formula; space group; system; functional; remark; result
NbWSe3Te; P3m1; neutral Te vacancy (site 2 of 2), 48-atom cell; DFT-LDA; doubtful: the cells may differ in a second way, such as a distortion that only some of them made, so their differences needn't come from the stated change; average DOS within approximately ±0.4 eV of the Fermi level 0.447 states/eV per atom
Mg3MoO6; R3; point defect Au_Mg (site 2 of 3), doped with 16.7% gold; LAK; -; "cell spin magnetic moment 1 μB; largest on-site spin moment 0.433 μB"